DFT results

| Crystal | Space group | Functional | Result |
|---|---|---|---|
| CsKAgSb | P2_1/m, No. 11 | r²SCAN+rVV10 | second-order elastic constant C46 2.6 GPa |
| Ni2RhPtSi2 | P4mm, No. 99 | r²SCAN | computed Eg 0.00 eV |
| Na5SbO5 | C2/c, No. 15 | r²SCAN shifted to the HSE06 gap | refractive index extrapolated to infinite wavelength 1.65; ε∞ 2.73; n at 589 nm 1.69; long-wavelength Δn 0.053; optical anisotropy Δn (589 nm) 0.060; Abbe value 25 |
| Y6RuAg5 | Cmmm, No. 65 | r²SCAN | reflectance dip wavelength 390 nm; reflectance at the dip 32 % |